Simulation summary

Ge1 Te1 (P63mc, #186) / r2SCAN+rVV10 / enthalpy of formation 0.00 eV per atom [expt.: Ge1 Te1 (R3m): formation enthalpy = -7.8 kcal/mol (298 K)]